V_O+N near the SiO2-on-Si(001) interface (model 3), in the silicon, 0.3 Å away from interface 1 / r²SCAN (remark: one site in one model; a metastable level in HSE06; the same calculation in HSE06 missed its lab check) / (0/-1) charge transition level above the Si VBM 0.20 eV
ferroelectric orthorhombic HfO2, substitutional silicon on the hafnium site adjacent to a vacant oxygen site, charge +1, spin 1/2, on the O site with 4 Hf at a mean 2.18 Å, about C1 symmetry, nucleus: Si with 5 O at 1.74 to 1.86 Å, part of the defect, 3.77 Å from the atom with the most spin / DD-PBE0 on HSE06 geometries (remark: the electron may be partly the host's own) / local spin population from Voronoi analysis 0.001 electrons
amorphous indium gallium zinc oxide with an atomic ratio of In:Ga:Zn = 1:4:1, Ga atom (bonded to 5 O at 1.87 to 1.99 Å), sample 6, generated by quenching, no defect introduced / r²SCAN with semicore states (remark: such values missed their lab check; a learned potential made the glass) / NQCC C_Q for Ga-71 -8.1 MHz
near-interfacial oxygen vacancy in the HfO2/GaN(0001) system, 0.8 Å into the amorphous HfO2 from interface 1, the Ga face, (0001), of GaN against HfO2, total charge +2, reaction: H in the O vacancy + H on a nearby anion → the vacancy + H2 / HSE06 + transition-state theory with a kT/h prefactor (remark: one path at one site in one model; may include a change elsewhere in the stack; not checked against measurements) / decadic logarithm of the ZPVE-corrected rate constant of the reverse reaction in s⁻¹ at 125 °C 9.5 / decadic logarithm of the ZPVE-corrected rate constant of the reverse reaction in s⁻¹ at 400 °C 11.1